crystal; case; method; remark; result
SiOCH, modeled as methylated amorphous SiO2 with 2.8 Si-CH3 and 1.4 OH per nm²; inhibitor layer of methanesulfonic acid (bound by MeSO3H + OH* → CH3SO3* + H2O), 1.45 nm² cell; r²SCAN+rVV10; "this method missed its lab check on layers' densities and losses; another form might fill its gaps; one patch of a glass that a learned potential made; the slab may have a lower form"; maximum coverage before sites run out or added molecules gain over 0.5 eV less than the first 0.7 molecules per nm²
a-HfO2 with an OH site density of 6.7 sites/nm²; inhibitor layer of ethanol (bound by EtOH + OH* → C2H5O* + H2O), 1.19 nm² cell; ωB97M-V//r²SCAN+rVV10; "r2SCAN+rVV10 missed its lab check on layers' densities and losses; one patch of a glass that a learned potential made"; maximum coverage before sites run out or added molecules gain over 0.7 eV less than the first 5.9 molecules per nm²
a-Al2O3 with an OH site density of 7.2 sites/nm²; inhibitor layer of benzoic acid (bound by PhCOOH + OH* → C7H5O2* + H2O), 1.11 nm² cell; ωB97M-V//r²SCAN+rVV10; "r2SCAN+rVV10 missed its lab check on layers' densities and losses; one patch of a glass that a learned potential made; the slab has a lower form"; maximum coverage before sites run out or added molecules gain over 1.0 eV less than the first 4.5 molecules per nm²
clean tungsten (110) surface; inhibitor layer of ethanethiol (bound by EtSH → C2H5S* + ½ H2), 1.48 nm² cell; r²SCAN+rVV10; "this method missed its lab check on layers' densities and losses; the full layer's count is a toss-up"; maximum coverage before sites run out or added molecules gain over 2.0 eV less than the first 6.7 molecules per nm²
bare TiN(100) surface; inhibitor layer of acetylacetone (enol) (bound by Hacac → C5H7O2* + ½ H2), 1.78 nm² cell; RPBE//r²SCAN+rVV10; "r2SCAN+rVV10 missed its lab check on layers' densities and losses; its electronic state is in doubt"; maximum coverage before sites run out or added molecules gain over 1.5 eV less than the first 2.8 molecules per nm²